First-principles data

Task: estimate the r2SCAN result for the (101) surface of Zr2Se (Pnma).
Answer: surface energy σ 1.40 J m⁻²

Q: What does r2SCAN give for a (211)-oriented SnPd6Sb surface (No. 123)?
A: The surface energy σ is 1.31 J m⁻².

Task: estimate the r2SCAN result for a (010)-oriented Mo4Y4O11 surface (No. 55).
Answer: surface energy σ 1.58 J m⁻²

Task: estimate the r2SCAN result for a (112)-oriented α-Zr5Si4 surface.
Answer: surface energy σ 2.14 J m⁻²

Q: What does r2SCAN+rVV10 give for a (102)-oriented MgAg2SiTe4 surface (No. 121)?
A: The surface energy σ is 0.42 J m⁻².

Q: What does r2SCAN give for a (011)-oriented zinc germanate surface (No. 62)?
A: The surface energy σ is 0.84 J m⁻².

Q: What does r2SCAN give for a (113)-oriented Al5NiY surface (No. 123) (spin polarization neglected)?
A: The surface energy σ is 1.37 J m⁻².

Q: What does r2SCAN give for a (310)-oriented tantalum monoxide surface (No. 221)?
A: The surface energy σ is 2.10 J m⁻².

Task: estimate the r2SCAN result for a (001)-oriented CdAg2SiSeS3 surface (No. 8).
Answer: surface energy σ 0.32 J m⁻²

Q: What does r2SCAN+rVV10 give for a (11-20)-oriented Be17Zr2 surface (No. 166)?
A: The surface energy σ is 2.83 J m⁻².

Q: What does r2SCAN give for a (10-10)-oriented CuAg3La12Ge4S28 surface (No. 143)?
A: The surface energy σ is 0.65 J m⁻².

Task: estimate the r2SCAN result for the (010) surface of Ca3Zn2Ge3 (Cmcm).
Answer: surface energy σ 0.60 J m⁻²

Q: What does r2SCAN give for the (101) surface of Mg4Cd11ZnTe16 (I-42m)?
A: The surface energy σ is 0.30 J m⁻².

Task: estimate the r2SCAN result for the (111) surface of Co3Al2Si (P4/mmm).
Answer: surface energy σ 2.30 J m⁻²

Task: estimate the r2SCAN result for a (130)-oriented Ba4MgC4N8F2 surface (No. 82).
Answer: surface energy σ 0.47 J m⁻²

Q: What does r2SCAN give for a (001)-oriented Ni4FeGd surface (No. 65)?
A: The surface energy σ is 2.19 J m⁻².

Task: estimate the r2SCAN+rVV10 result for the (001) surface of LiSn4Se5 (I4/m).
Answer: surface energy σ 0.33 J m⁻²

Q: What does r2SCAN give for a (311)-oriented barium indium tantalate surface (No. 225)?
A: The surface energy σ is 1.32 J m⁻².

Task: estimate the r2SCAN result for a (10-14)-oriented CuCo surface (No. 166).
Answer: surface energy σ 2.13 J m⁻²

Q: What does r2SCAN give for the (40-1) surface of Mn5Ga (C2/m)?
A: The surface energy σ is 1.62 J m⁻².

Task: estimate the r2SCAN+rVV10 result for a (110)-oriented Rb2Se2S surface (No. 36).
Answer: surface energy σ 0.25 J m⁻²

Q: What does r2SCAN give for the (12-32) surface of Ca4PdO6 (R-3c)?
A: The surface energy σ is 1.30 J m⁻².

Task: estimate the r2SCAN result for a (114)-oriented TiZrSb surface (No. 139).
Answer: surface energy σ 1.45 J m⁻²

Q: What does r2SCAN+rVV10 give for the (110) surface of Ca7Ga3N2 (Cmmm)?
A: The surface energy σ is 0.84 J m⁻².

Q: What does r2SCAN give for a (001)-oriented NiNb3Si3 surface (No. 12) (spin polarization neglected)?
A: The surface energy σ is 2.00 J m⁻².

Q: What does LDA give for a (001)-oriented Nb5C2 surface (No. 15)?
A: The surface energy σ is 2.78 J m⁻².

Task: estimate the r2SCAN result for a (10-10)-oriented Co4FeTh surface (No. 187).
Answer: surface energy σ 1.83 J m⁻²

Q: What does r2SCAN give for a (100)-oriented Mo2AgTmO8 surface (No. 13)?
A: The surface energy σ is 0.36 J m⁻².

Task: estimate the PBEsol result for a (110)-oriented Rh3LuB surface (No. 221).
Answer: surface energy σ 2.46 J m⁻²

Q: What does r2SCAN give for a (110)-oriented Mo2PrNaO8 surface (No. 82)?
A: The surface energy σ is 0.95 J m⁻².

Q: What does r2SCAN give for a (001)-oriented Ga2CoFe5 surface (No. 115)?
A: The surface energy σ is 2.06 J m⁻².

Task: estimate the RPBE result for a (100)-oriented Pd5BaAs2 surface (No. 71).
Answer: surface energy σ 0.53 J m⁻²